First-principles data

1. V2Ir3Cu3 (P-4m2), at 20 GPa: GGA-PBEsol volume 12.0 Å³/atom